SiO<sub>2</sub> (nitrided) on SiC (4H polytype, polar planes), O vacancy (charge +2; 2.3 Å into the amorphous SiO2 from the interface at the C face (000-1) of 4H-SiC; nearest its centre are Si at 2.0 Å, O at 2.0 Å and O at 2.3 Å) in a stack by PBEsol on HSE06 geometries (remark: atoms' shifts narrowly missed their lab check; one small model of the interface) → initial-state O 1s binding-energy shift caused by the defect (one atom 3.5 Å from the defect's centre) 1.00 eV, initial-state Si 2p binding-energy shift caused by the defect (one atom 3.5 Å from the defect's centre) 1.17 eV, initial-state N 1s binding-energy shift caused by the defect (one atom 3.7 Å from the defect's centre) 0.62 eV, initial-state Si 2p binding-energy shift caused by the defect (one atom 3.8 Å from the defect's centre) 0.71 eV, initial-state O 1s binding-energy shift caused by the defect (one atom 4.0 Å from the defect's centre) 1.06 eV
a-HfO<sub>2</sub> on a-InGaZn<sub>4</sub>O<sub>7</sub>, O vacancy (charge 0; 5.5 Å into the amorphous InGaZn4O7 from the interface; nearest its centre are Zn at 1.8 Å, Zn at 1.8 Å and In at 1.9 Å) in a stack by PBEsol on HSE06 geometries (remark: atoms' shifts narrowly missed their lab check; one small model of the interface) → initial-state O 1s binding-energy shift caused by the defect (mean over 2 atoms 3.3 Å from the defect's centre, the lower in value of 2 sorts there) 0.06 eV, initial-state O 1s binding-energy shift caused by the defect (one atom 3.3 Å from the defect's centre, the higher in value of 2 sorts there) 0.13 eV, initial-state O 1s binding-energy shift caused by the defect (mean over 2 atoms 3.4 Å from the defect's centre, the lower in value of 2 sorts there) -0.07 eV, initial-state O 1s binding-energy shift caused by the defect (one atom 3.4 Å from the defect's centre, the higher in value of 2 sorts there) 0.09 eV, initial-state Zn 2p binding-energy shift caused by the defect (one atom 3.4 Å from the defect's centre) 0.03 eV, initial-state O 1s binding-energy shift caused by the defect (mean over 2 atoms 3.5 Å from the defect's centre) -0.01 eV
Al<sub>2</sub>O<sub>3</sub>/cation-terminated In<sub>0.5</sub>Ga<sub>0.5</sub>As(001), Ga dangling bond (backed by two As and one O) with added Cl (charge 0; 0.1 Å into the In0.5Ga0.5As from the interface; nearest its centre are Cl at 1.1 Å, Ga at 1.1 Å and O at 2.6 Å) in a stack by PBEsol on HSE06 geometries (remark: atoms' shifts narrowly missed their lab check; one small model of the interface; the alloy is an ordered stand-in) → initial-state O 1s binding-energy shift caused by the defect (one atom 3.5 Å from the defect's centre) -0.06 eV, initial-state Al 2p binding-energy shift caused by the defect (one atom 3.7 Å from the defect's centre) 0.00 eV, initial-state O 1s binding-energy shift caused by the defect (one atom 3.9 Å from the defect's centre) -0.19 eV, initial-state In 3d binding-energy shift caused by the defect (one atom 3.9 Å from the defect's centre) -0.06 eV, initial-state O 1s binding-energy shift caused by the defect (one atom 4.0 Å from the defect's centre) -0.03 eV, initial-state Al 2p binding-energy shift caused by the defect (one atom 4.2 Å from the defect's centre) -0.09 eV
layer of (001)-oriented m-HfO<sub>2</sub> with an amorphous SiO<sub>2</sub> underlayer, interstitial H (charge -1; 4.2 Å into the monoclinic HfO2 from the interface; nearest its centre are H at 0.0 Å, Hf at 2.1 Å and Hf at 2.1 Å) in a stack by PBEsol on HSE06 geometries (remark: atoms' shifts narrowly missed their lab check; one small model of the interface) → initial-state O 1s binding-energy shift caused by the defect (mean over 2 atoms 2.7 Å from the defect's centre) 0.04 eV, initial-state Hf 4f binding-energy shift caused by the defect (one atom 2.7 Å from the defect's centre) -0.10 eV, initial-state O 1s binding-energy shift caused by the defect (one atom 2.9 Å from the defect's centre) 0.10 eV, initial-state Hf 4f binding-energy shift caused by the defect (mean over 2 atoms 3.0 Å from the defect's centre) -0.06 eV, initial-state O 1s binding-energy shift caused by the defect (one atom 3.1 Å from the defect's centre) -0.20 eV, initial-state O 1s binding-energy shift caused by the defect (one atom 3.2 Å from the defect's centre) -0.09 eV
a-Al<sub>2</sub>O<sub>3</sub> on a-InGa<sub>3</sub>Zn<sub>2</sub>O<sub>8</sub>, O vacancy with added S (charge +6; 0.3 Å into the amorphous InGa3Zn2O8 from the interface; nearest its centre are S at 0.0 Å, O at 1.5 Å and O at 1.6 Å) in a stack by PBEsol on HSE06 geometries (remark: atoms' shifts narrowly missed their lab check; one small model of the interface; includes a wider rearrangement of the stack; an unsure alignment; atoms move off their sites; the passivant doesn't stay bonded at the defect) → initial-state O 1s binding-energy shift caused by the defect (one atom 1.5 Å from the defect's centre) 2.26 eV, initial-state O 1s binding-energy shift caused by the defect (one atom 1.6 Å from the defect's centre, the lower in value of 2 sorts there) 2.03 eV, initial-state O 1s binding-energy shift caused by the defect (one atom 1.6 Å from the defect's centre, the higher in value of 2 sorts there) 2.11 eV, initial-state O 1s binding-energy shift caused by the defect (one atom 2.6 Å from the defect's centre) 0.32 eV, initial-state Ga 2p binding-energy shift caused by the defect (one atom 2.7 Å from the defect's centre) 0.65 eV, initial-state O 1s binding-energy shift caused by the defect (one atom 3.0 Å from the defect's centre) 0.05 eV
a-Al<sub>2</sub>O<sub>3</sub> on a-InGaZn<sub>4</sub>O<sub>7</sub>, interstitial H (charge +1; 2.1 Å into the amorphous InGaZn4O7 from the interface; nearest its centre are H at 0.0 Å, O at 1.0 Å and O at 2.4 Å) in a stack by PBEsol on HSE06 geometries (remark: atoms' shifts narrowly missed their lab check; one small model of the interface) → initial-state O 1s binding-energy shift caused by the defect (one atom 3.0 Å from the defect's centre, the higher in value of 2 sorts there) 0.29 eV, initial-state Zn 2p binding-energy shift caused by the defect (one atom 3.0 Å from the defect's centre) 0.12 eV, initial-state O 1s binding-energy shift caused by the defect (one atom 3.1 Å from the defect's centre) 0.21 eV
amorphous Al2O3 on amorphous SiO2, O vacancy with added H (charge +3; 0.6 Å into the amorphous Al2O3 from the interface; nearest its centre are H at 0.0 Å, O at 1.0 Å and O at 1.4 Å) in a stack by PBEsol on HSE06 geometries (remark: atoms' shifts narrowly missed their lab check; one small model of the interface; includes a wider rearrangement of the stack; atoms move off their sites; the passivant doesn't stay bonded at the defect) → initial-state O 1s binding-energy shift caused by the defect (one atom 1.0 Å from the defect's centre) 3.92 eV, initial-state O 1s binding-energy shift caused by the defect (one atom 1.4 Å from the defect's centre) 2.06 eV, initial-state Al 2p binding-energy shift caused by the defect (one atom 2.2 Å from the defect's centre) 2.68 eV, initial-state Al 2p binding-energy shift caused by the defect (one atom 2.3 Å from the defect's centre) 1.94 eV, initial-state Al 2p binding-energy shift caused by the defect (one atom 2.5 Å from the defect's centre) 1.34 eV, initial-state Si 2p binding-energy shift caused by the defect (one atom 2.5 Å from the defect's centre) 2.07 eV
HfO<sub>2</sub>/SiO<sub>2</sub> gate stack on Si<sub>0.75</sub>Ge<sub>0.25</sub>(001) biaxially strained to Si, Si dangling bond (backed by two Ge and one Si) with added S (charge -1; 0.2 Å into the Si0.75Ge0.25 from the Si0.75Ge0.25/SiO2 interface at the channel's lower face; nearest its centre are S at 1.1 Å, Si at 1.1 Å and Si at 2.5 Å) in a stack by PBEsol on HSE06 geometries (remark: atoms' shifts narrowly missed their lab check; one small model of the interface; the alloy is an ordered stand-in) → initial-state O 1s binding-energy shift caused by the defect (one atom 4.1 Å from the defect's centre) 0.09 eV, initial-state O 1s binding-energy shift caused by the defect (one atom 4.2 Å from the defect's centre) 0.06 eV, initial-state Si 2p binding-energy shift caused by the defect (one atom 4.3 Å from the defect's centre) -0.03 eV, initial-state Si 2p binding-energy shift caused by the defect (one atom 4.4 Å from the defect's centre) 0.01 eV, initial-state Si 2p binding-energy shift caused by the defect (one atom 4.5 Å from the defect's centre) 0.10 eV, initial-state Si 2p binding-energy shift caused by the defect (one atom 4.7 Å from the defect's centre) 0.00 eV